First-principles data

In3B3As4Sb2 (P3m1) by r2SCAN -> ρ_calc 5.649 g/cm3, avg. NN distance rNN 2.348 Å, a-axis length 3.941 Å, lattice parameter c 20.11 Å, average distance from the In site to its 4 nearest neighbors 2.603 Å
Sr-Mg-Bi compound Sr2MgBi2 (Cmc2_1) by HSE06 -> computed band gap 0.99 eV
magnesium zinc hafnium oxide (MgZnHfO4) (Imma) by r2SCAN -> atomic volume 11.6 A^3/atom
Pd-Cu-Ga compound PdCuGa2 (P4/mmm), with the lattice vectors of PdCuAl2 by SCAN+rVV10 -> D(E) averaged from about 0.2 eV below to about 0.2 eV above EF 0.195 states/eV per atom